Simulation summary

- Hf0.5Zr0.5O2, tetragonal, S.G. P42/nmc, cation sites 3.12% Ga and 3.12% P, σ = 0, single SQS configuration, Hf15Zr15GaPO64: r2SCAN+rVV10 (remark: the tetragonal cell is distorted, and is tetragonal only on average) mean Born effective charge of Ga 3.38 e, mean Born effective charge of Hf 5.29 e, mean Born effective charge of Zr 5.36 e, mean Born effective charge of P 4.11 e, mean Born effective charge of O -2.61 e